Computed values

Within r²SCAN with semicore states, an In atom (bonded to 6 O at 2.06 to 2.49 Å) in InGaZnO<sub>4</sub> quenched into the amorphous state at 270 K ps⁻¹ (defect-free, quenched sample 5) (remark: such values missed their lab check, which had only other elements; a learned potential made the glass) is found to have a nuclear quadrupole interaction constant C_Q(¹¹⁵In) of -247 MHz. Within LAK on r²SCAN geometries, an In atom (bonded to 5 O; 3.54 Å from the defect) at an O vacancy (charge 0; the missing O was bonded to 2 In, 1 Ga and 1 Zn; nearest metals Ga at 1.6 Å, In at 1.8 Å, Zn at 2.3 Å, In at 2.7 Å and In at 3.5 Å) in amorphous In-Ga-Zn oxide (In:Ga:Zn = 5:1:6) (remark: such values missed their lab check, which had only other elements; a learned potential made the glass; the sign means little, as η is near 1) is found to have a nuclear quadrupole interaction constant C_Q(¹¹⁵In) of -132 MHz. An In atom (bonded to 6 O; 3.96 Å from the defect) at interstitial H (charge -1; as H on metal; nearest metals In at 1.9 Å, In at 2.0 Å, Ga at 3.2 Å, Ga at 3.3 Å and In at 3.3 Å) in amorphous oxide with a metal composition of In:Ga:Zn = 2:1:1 was studied in LAK on r²SCAN geometries (remark: such values missed their lab check, which had only other elements; a learned potential made the glass; usually not the lowest form at this charge), where its nuclear quadrupole interaction constant C_Q(¹¹⁵In) equals -191 MHz. An In atom (bonded to 5 O; 3.22 Å from the defect) at an O vacancy holding one H (charge -1; as H on metal; the missing O was bonded to 4 In; nearest metals In at 2.2 Å, In at 2.4 Å, In at 2.5 Å, In at 2.6 Å and In at 2.6 Å) in amorphous oxide with a metal composition of In:Ga:Zn = 10:1:1 was studied in r2SCAN meta-GGA (remark: such values missed their lab check, which had only other elements; a learned potential made the glass; it may ionize in a larger cell; metals trap two of the electrons, and in HSE06 such forms are almost never as stable as charge +1), where its nuclear quadrupole interaction constant C_Q(¹¹⁵In) equals 376 MHz and its η<sub>Q</sub> equals 0.20. Within HSE06 on r²SCAN geometries, an In atom (bonded to 5 O; 3.49 Å from the defect) at an O vacancy holding one H (charge -1; as H on metal; the missing O was bonded to 1 In, 2 Ga and 1 Zn; nearest metals Zn at 1.8 Å, In at 2.2 Å, Ga at 2.4 Å, Ga at 3.1 Å and Zn at 3.4 Å) in amorphous oxide with a metal composition of In:Ga:Zn = 1:2:1 (remark: such values missed their lab check, which had only other elements; a learned potential made the glass; it may ionize in a larger cell; metals trap two of the electrons, and in HSE06 such forms are almost never as stable as charge +1) is found to have a nuclear quadrupole interaction constant C_Q(¹¹⁵In) of -286 MHz. An In atom (bonded to 6 O at 2.06 to 2.53 Å) in amorphous oxide with a metal composition of In:Ga:Zn = 4:1:1 (defect-free, quenched sample 1) was studied in r2SCAN meta-GGA (remark: such values missed their lab check, which had only other elements; a learned potential made the glass), where its nuclear quadrupole interaction constant C_Q(¹¹⁵In) equals -139 MHz and its η<sub>Q</sub> equals 0.63. An In atom (bonded to 6 O; 2.74 Å from the defect) at interstitial H (charge -1; as a hydroxyl; nearest metals In at 2.5 Å, In at 2.7 Å, In at 2.7 Å, In at 2.7 Å and In at 2.8 Å) in amorphous In-Ga-O with In:Ga = 3:1 was studied in HSE06 on r²SCAN geometries (remark: such values missed their lab check, which had only other elements; a learned potential made the glass; it may ionize in a larger cell; metals trap two of the electrons, and in HSE06 such forms are almost never as stable as charge +1), where its nuclear quadrupole interaction constant C_Q(¹¹⁵In) equals -379 MHz. An In atom (bonded to 5 O; to 6 O without the defect; 2.83 Å from the defect) at interstitial H (charge -1; as a hydroxyl; nearest metals Zn at 2.7 Å, In at 2.8 Å, In at 2.8 Å, In at 2.8 Å and Zn at 2.9 Å) in amorphous oxide with a metal composition of In:Ga:Zn = 5:1:3 was studied in LAK on r²SCAN geometries (remark: such values missed their lab check, which had only other elements; a learned potential made the glass; it may ionize in a larger cell; metals trap two of the electrons, and in HSE06 such forms are almost never as stable as charge +1; includes a lasting rearrangement of the glass), where its nuclear quadrupole interaction constant C_Q(¹¹⁵In) equals 186 MHz. Within LAK on r²SCAN geometries, an In atom (bonded to 5 O and 1 H; to 6 O without the defect; 2.29 Å from the defect) at an O vacancy holding one H (charge +1; as H on metal; the missing O was bonded to 3 In and 1 Ga; nearest metals Ga at 2.0 Å, In at 2.3 Å, In at 2.4 Å, In at 2.5 Å and In at 2.9 Å) in amorphous In-Ga-Zn oxide (In:Ga:Zn = 3:1:1) (remark: such values missed their lab check, which had only other elements; a learned potential made the glass) is found to have a nuclear quadrupole interaction constant C_Q(¹¹⁵In) of -234 MHz. An In atom (with a share of the trapped electrons; neighbours O at 2.09, 2.10, 2.19 and 2.21 Å; nearest metal Ga at 2.97 Å; 1.91 Å from the defect) at an O vacancy (charge 0; the missing O was bonded to 2 In and 1 Ga; nearest metals Ga at 1.7 Å, In at 1.9 Å, In at 2.0 Å, Ga at 3.7 Å and In at 3.7 Å) in amorphous In-Ga-O with In:Ga = 1:1 was studied in HSE06 on r²SCAN geometries (remark: such values missed their lab check, which had only other elements; a learned potential made the glass; the structure isn't a minimum in HSE06), where its nuclear quadrupole interaction constant C_Q(¹¹⁵In) equals 232 MHz and its η<sub>Q</sub> equals 0.52.